HSE gives a neutral H interstitial defect (Hᵢ) in trigonal LaCrP₂O₈ (space group #147) (36-atom simulation cell) a largest shift of a host atom of 0.614 Å. HSE predicts that the (001) surface of RhBiSe (space group P213) (12.6 Å film) has an electron affinity of 4.4 eV. HSE predicts that the monoclinic AgVF₆ (100) surface (space group #12) (slab thickness = 11.8 Å) has an electron affinity of 6.5 eV. N12 predicts that FePd8Ni2 (space group C2/m) has a net magnetic moment of 0.6 μB per atom. HISS gives the orthorhombic SrGa₂Al (001) surface (space group #62) (slab thickness = 11.4 Å) a work function of 3.5 eV. HSE predicts that trigonal Au₃Ag₃In₂ (space group #156) has a calculated band gap of 0.0 eV. r2SCAN+SOC gives a neutral Nb vacancy (V_Nb) (14-fold site) in orthorhombic Ti₄Nb₃Pd (space group #47) (32-atom simulation cell) a density of states within about 0.4 eV of the Fermi level of 1.346 states/eV per atom. r²SCAN gives a neutral vanadium antisite on the Sc site in hexagonal ScV₃B₈ (space group #191) (vs. pure elements, 48 atoms/cell) a formation energy of 1.1 eV. HSE06+D3(BJ) gives Hf3ZrS7Te (space group P3m1) (remark: doubtful) a density of states within about 0.4 eV of the Fermi level of 0.128 states/eV per atom. GGA-PBEsol gives MnFeAl2 (space group I-4m2) a density of states within about 0.2 eV of the Fermi level of 0.736 states/eV per atom, a mean Fermi velocity of 3.077 10⁵ m/s, a spin polarisation near the Fermi level of -40.53 % and a largest spin moment on one atom of 2.497 μB. GGA-PBEsol predicts that tetragonal Pd₅PtAl₂ (space group #139) has a volume of 14 Å³ per atom. GGA-PBEsol gives hexagonal VRu₃ (space group #194) a density of states within about 0.2 eV of the Fermi level of 1.355 states/eV per atom. r²SCAN predicts that the (110) surface of Ta2NbRu2Cu (space group P4mm) (8.5 Å film) has a density of states within about 0.2 eV of the Fermi level of 0.619 states/eV per atom. HSE gives orthorhombic TaNb₂Ge₆ (space group #21) a density of states within about 0.4 eV of the Fermi level of 0.282 states/eV per atom. N12 predicts that a La-for-Ca substitution (La_Ca) in tetragonal CaPd₄P₂ (space group #136) (substituted fraction x = 1/4) has a substitution energy of -1.2 eV. PBEsol+D3(BJ) predicts that Sb4S3SeTe2 (space group R3m) (remark: doubtful: it includes the strain energy of another functional's geometry) has a formation energy of -0.2 eV per atom. r²SCAN predicts that monoclinic Sr₄Mg₂BiP₃ (space group #8) has a transverse speed of sound in a polycrystal of 2.611 km/s and an elastic Debye temperature of 280.0 K. vdW-DF-cx predicts that tetragonal Cs₂HfCl₅I (space group #107) has a formation energy of -2.3 eV per atom. r2SCAN+D3(BJ) predicts that a Ge-for-Ga substitution (Ge_Ga) in monoclinic InGaSSe (space group #12) (substituted fraction x = 1/6) has a lattice constant a of 10.97 Å, a lattice constant b of 3.850 Å, a lattice constant c of 9.756 Å, a mean distance from the doped site to its 4 nearest neighbours of 2.542 Å and a change in volume per atom of -0.950 %. r²SCAN gives a neutral Cl vacancy (V_Cl) (1-fold site) in tetragonal K₂NbCl₆ (potassium hexachloroniobate(IV)) (space group #128) (36-atom simulation cell) a density of states within about 0.4 eV of the Fermi level of 0.807 states/eV per atom. r²SCAN gives tetragonal La₄As₂SbP (space group #123) an energy of mixing from La2AsSb and La2AsP in the P4/mmm structure of 26.44 meV/atom. HSE gives a S-for-O substitution (S_O) (6-fold site) in A-type lanthana (substituted fraction x = 1/18) a calculated widest gap near the Fermi level of 5.008 eV and a calculated gap between filled and empty levels of 5.008 eV. In experiments on undoped La2O3 (P-3m1), the band gap is 5.7 eV. MVS gives the orthorhombic In₂VO₅ (001) surface (space group #63) (slab thickness = 15.4 Å) a density of states within about 0.2 eV of the Fermi level of 0.159 states/eV per atom, a spin polarisation near the Fermi level of 100 % and a largest spin moment on one atom of 1.065 μB. r²SCAN predicts that tetragonal CaSc₂In₃ (space group #123) has a lattice constant a of 3.642 Å, a lattice constant c of 10.94 Å, a density of 5.431 g/cm³, a mean distance to the nearest neighbour of 3.118 Å and a shortest distance between two atoms of 3.078 Å.